1. amorphous InGaZnO4 with a low mass density of 4.75 g cm⁻³, O atom (bonded to 2 In and 1 Zn; 3.70 Å from the defect) at interstitial H (charge -1; as a hydroxyl; nearest metals Ga at 2.4 Å, Zn at 2.6 Å, In at 2.8 Å, Zn at 3.3 Å and Zn at 3.4 Å): HSE06 on r2SCAN geometries (remark: such values missed their lab check; a learned potential made the glass; metals trap two of the electrons, and in HSE06 such forms are almost never as stable as charge +1; includes a lasting rearrangement of the glass) ¹⁷O quadrupolar coupling constant C_Q 3.06 MHz
2. amorphous In-Ga-Zn oxide (In:Ga:Zn = 4:2:3), O atom (bonded to 1 Ga and 3 Zn at 1.94 to 2.11 Å), defect-free, quenched sample 4: r2SCAN with semicore states (remark: such values missed their lab check; a learned potential made the glass) ¹⁷O quadrupolar coupling constant C_Q 3.07 MHz
3. amorphous form of In2O3, O atom (bonded to 3 In at 2.02 to 2.42 Å), pristine, quenched model 2: LAK on r2SCAN geometries (remark: such values missed their lab check; a learned potential made the glass) ¹⁷O quadrupolar coupling constant C_Q 4.50 MHz
4. amorphous In-Ga-Zn oxide (In:Ga:Zn = 2:1:2), O atom (bonded to 2 In and 1 Ga; 3.56 Å from the defect) at an O vacancy (charge +2; the missing O was bonded to 2 In, 1 Ga and 1 Zn; nearest metals Ga at 2.1 Å, Zn at 2.4 Å, In at 2.4 Å, In at 2.6 Å and Ga at 3.2 Å): r2SCAN meta-GGA (remark: such values missed their lab check; a learned potential made the glass) ¹⁷O quadrupolar coupling constant C_Q 6.21 MHz, asymmetry parameter η of the electric field gradient tensor 0.57
5. amorphous In-Ga-Zn-O (In:Ga:Zn = 3:1:2), O atom (bonded to 1 In and 3 Zn; to 1 In and 2 Zn without the defect; 3.75 Å from the defect) at interstitial H (charge +1; as a hydroxyl; nearest metals Zn at 2.4 Å, In at 2.5 Å, Ga at 2.6 Å, Ga at 2.9 Å and In at 2.9 Å): HSE06 on r2SCAN geometries (remark: such values missed their lab check; a learned potential made the glass; includes a lasting rearrangement of the glass) ¹⁷O quadrupolar coupling constant C_Q 3.86 MHz
6. amorphous In-Ga-Zn-O (In:Ga:Zn = 2:1:1), O atom (neighbours Ga at 1.98 Å (which has 4 O), In at 2.12 Å (5 O), Zn at 2.15 Å (5 O), In at 2.19 Å (6 O); 3.67 Å from the defect) at interstitial H (charge -1; as H on metal; nearest metals Ga at 1.8 Å, In at 2.0 Å, Zn at 2.5 Å, In at 3.1 Å and Ga at 3.2 Å): r2SCAN meta-GGA (remark: such values missed their lab check; a learned potential made the glass; usually not the lowest form at this charge; the sign means little, as η is near 1) ¹⁷O quadrupolar coupling constant C_Q 1.83 MHz, asymmetry parameter η of the electric field gradient tensor 0.86
7. a-In-Zn-O (cation ratio In:Zn = 1:3), O atom (bonded to 1 In and 3 Zn; 3.03 Å from the defect) at an O vacancy holding two H (charge 0; as two H on metals; the missing O was bonded to 1 In and 3 Zn; nearest metals Zn at 1.9 Å, Zn at 2.1 Å, Zn at 2.2 Å, In at 2.3 Å and Zn at 3.0 Å): r2SCAN meta-GGA (remark: such values missed their lab check; a learned potential made the glass) ¹⁷O quadrupolar coupling constant C_Q -1.65 MHz, asymmetry parameter η of the electric field gradient tensor 0.51
8. amorphous In-Ga-Zn-O (In:Ga:Zn = 1:1:4), O atom (bonded to 4 Zn; 2.53 Å from the defect) at an O vacancy holding one H (charge -1; as H on metal; the missing O was bonded to 4 Zn; nearest metals Zn at 1.5 Å, Zn at 1.7 Å, In at 2.1 Å, Zn at 2.7 Å and Zn at 3.3 Å): HSE06 on r2SCAN geometries (remark: such values missed their lab check; a learned potential made the glass; it may ionize in a larger cell; metals trap two of the electrons, and in HSE06 such forms are almost never as stable as charge +1) ¹⁷O quadrupolar coupling constant C_Q -1.28 MHz
9. a-In-Ga-O (cation ratio In:Ga = 1:1), O atom (bonded to 3 Ga; 2.98 Å from the defect) at an O vacancy (charge +2; the missing O was bonded to 1 In and 2 Ga; nearest metals Ga at 2.3 Å, Ga at 2.3 Å, Ga at 2.6 Å, Ga at 2.8 Å and In at 3.1 Å): r2SCAN meta-GGA (remark: such values missed their lab check; a learned potential made the glass) ¹⁷O quadrupolar coupling constant C_Q 6.25 MHz, asymmetry parameter η of the electric field gradient tensor 0.51
10. amorphous In-Ga-Zn oxide (In:Ga:Zn = 3:1:1), O atom (bonded to 2 Ga and 1 Zn; 3.25 Å from the defect) at interstitial H (charge +1; as a hydroxyl; nearest metals In at 2.6 Å, In at 2.6 Å, In at 3.0 Å, Ga at 3.2 Å and In at 3.8 Å): LAK on r2SCAN geometries (remark: such values missed their lab check; a learned potential made the glass) ¹⁷O quadrupolar coupling constant C_Q 3.19 MHz
11. amorphous In-Ga oxide (In:Ga = 3:1), O atom (bonded to 3 In at 2.04 to 2.13 Å), defect-free, quenched sample 3: r2SCAN meta-GGA (remark: such values missed their lab check; a learned potential made the glass) ¹⁷O quadrupolar coupling constant C_Q 5.73 MHz, asymmetry parameter η of the electric field gradient tensor 0.39
12. amorphous In-Ga-Zn-O (In:Ga:Zn = 2:3:1), O atom (bonded to 3 Ga; 2.87 Å from the defect) at an O vacancy (charge +2; the missing O was bonded to 1 In, 2 Ga and 1 Zn; nearest metals Ga at 1.9 Å, Ga at 2.2 Å, Zn at 2.3 Å, In at 2.7 Å and Ga at 3.0 Å): HSE06 on r2SCAN geometries (remark: such values missed their lab check; a learned potential made the glass) ¹⁷O quadrupolar coupling constant C_Q 5.75 MHz
13. amorphous In-Ga-Zn-O (In:Ga:Zn = 1:3:2), O atom (bonded to 1 In, 1 Ga and 1 Zn; 3.51 Å from the defect) at interstitial H (charge -1; as H on metal; nearest metals Zn at 1.6 Å, Ga at 1.8 Å, Zn at 2.8 Å, Zn at 2.9 Å and Ga at 2.9 Å): r2SCAN meta-GGA (remark: such values missed their lab check; a learned potential made the glass; usually not the lowest form at this charge) ¹⁷O quadrupolar coupling constant C_Q 4.81 MHz, asymmetry parameter η of the electric field gradient tensor 0.70
14. a-In-Zn-O (cation ratio In:Zn = 5:1), O atom (bonded to 3 In and 1 Zn; 3.00 Å from the defect) at interstitial H (charge -1; as H on metal; nearest metals In at 1.9 Å, In at 1.9 Å, Zn at 2.8 Å, Zn at 2.9 Å and In at 3.1 Å): r2SCAN meta-GGA (remark: such values missed their lab check; a learned potential made the glass; usually not the lowest form at this charge; includes a lasting rearrangement of the glass) ¹⁷O quadrupolar coupling constant C_Q -1.76 MHz, asymmetry parameter η of the electric field gradient tensor 0.77
15. amorphous In-Ga-Zn-O (In:Ga:Zn = 5:1:6), O atom (bonded to 1 In and 3 Zn at 1.94 to 2.10 Å), pristine, quenched model 1: r2SCAN with semicore states (remark: such values missed their lab check; a learned potential made the glass) ¹⁷O quadrupolar coupling constant C_Q 1.55 MHz
16. amorphous Ga-Zn oxide (Ga:Zn = 1:2), O atom (bonded to 1 Ga and 3 Zn at 1.87 to 2.11 Å), defect-free, quenched sample 2: LAK on r2SCAN geometries (remark: such values missed their lab check; a learned potential made the glass) ¹⁷O quadrupolar coupling constant C_Q -2.17 MHz